formula; case; functional; remark; result
SiH2OC(CH3)(CHC(CH3)(O))* → acac* + SiH2* on the Ru/Si-terminated (110) surface of CsCl-type RuSi; acac: acetylacetonate; RPBE//rev-vdW-DF2; not checked against measurements; reaction energy for separately adsorbed reactants and products 0.41 eV
the reaction CH3C(C)C(C)(CH3)O* → CH3C(C)C(CH3)O* + C* on Ru(0001); -; optB88-vdW//rev-vdW-DF2; not checked against measurements; reaction energy for separately adsorbed reactants and products -0.62 eV
BPSG (Si28B6P4O75 model, Si:B:P = 14:3:2); reaction Si-O + H2 → Si-H + H-O of one molecule with one Si-O bond, for one 1.61 Å Si–O bond chosen for its low-energy transition state, attacked Si coordinated by 4 O, leaving O by 2 Si, Si–O–Si angle 149°; rev-vdW-DF2 on r2SCAN+rVV10 geometries; "the same calculation in r2SCAN+rVV10 missed its lab check on reaction energies; the glass is a bond-switching model"; reaction energy relative to the gas-phase molecule and the pristine glass (negative = exothermic) 0.92 eV
clean W(110); "reaction Si2Cl6 → Si(SiCl3)Cl2* + Cl* at a full inhibitor layer of (dimethylamino)trimethylsilane (bound by SiMe3(NMe2) → SiC5H14N* + ½ H2; 2.0 per nm²), slab cell with a surface area of 1.48 nm²"; rev-vdW-DF2//r2SCAN+rVV10; "not checked against measurements; other bonds change too; the inhibitors move aside, over an unknown barrier"; reaction energy with the products still adsorbed, referenced to the separated reactants -3.34 eV
amorphous TiO2 surface with an OH density of 4.1 nm⁻²; "reaction O-[C6H11]* + HfCl4 → O-HfCl3* + [C6H11]Cl at a full inhibitor layer of 3-hexyne (bound by hexyne + H* → C6H11*; 2.7 per nm²), slab cell with a surface area of 1.46 nm²"; HSE06-D3(BJ)//r2SCAN+rVV10; "not checked against measurements; one patch of a glass that a learned potential made"; "reaction energy with the products still adsorbed, referenced to the separated reactants -1.19 eV; overall energy change of reaction from isolated reactants to isolated products -0.54 eV"
step from cyclo[CCH(O)CH2CH2CHCHCH2CH2]* and O* (initial state) to cyclo[CCH(O)CH2CH2CCHCH2CH2]* and OH* (final state) on the Ir(111) facet; -; optB88-vdW//rev-vdW-DF2; not checked against measurements; reaction energy for separately adsorbed reactants and products -0.29 eV
the reaction CH3CC* → CH2CC* + H* on Al/Ni-terminated NiAl(110); -; RPBE//rev-vdW-DF2; not checked against measurements; reaction energy for separately adsorbed reactants and products 0.67 eV
CH3NCH2* + O* → CH3NCH* + OH* step on the (111) surface of Cu; -; r2SCAN+rVV10//rev-vdW-DF2; not checked against measurements; reaction energy for separately adsorbed reactants and products -0.34 eV